Simulation summary

[PBEsol] interstitial B at the coincidence interface of B20 CoSi(001) with Ti-terminated TiN(111), solute coverage 1 atom per 1.15 nm², 6:15 coincidence cell, 0° rotation, TiN strained 1.5% and -2.4% (remark: not checked against measurements; an idealized interface, with no sites tried inside the TiN; the interface was relaxed in a higher electronic state): ground-state-site segregation energy from an interstitial site in bulk CoSi (negative if energetically favourable) = -2.84 eV